DFT results

ωB97M-V//ωB97X-D3(BJ) gives the gas-phase ion-pair formation e⁻ + MoCl5(NHMe2) → MoCl5⁻ + HNMe2⁺ + e⁻ (remark: not checked against measurements) a thermochemical threshold at 0 K of 4.98 eV.

CCSD(T)//ωB97X-D3(BJ) gives the gas-phase ion-pair formation e⁻ + RuMeCl2 → RuCl2⁻ + CH3⁺ + e⁻ (remark: not checked against measurements) a thermochemical threshold at 0 K of 9.07 eV.

CCSD(T)//ωB97X-D3(BJ) predicts that Sn–Cl bond cleavage on electron attachment to gas-phase SnCl giving Cl⁻ and neutral Sn (remark: not checked against measurements; an atom's spin-orbit lowering may be too small) has a thermochemical threshold at 0 K of 0.28 eV.

ωB97M-V//ωB97X-D3(BJ) gives the gas-phase dissociative electron attachment e⁻ + CH2BrI → CHBrI + H⁻ (remark: not checked against measurements) a thermochemical threshold at 0 K of 3.35 eV.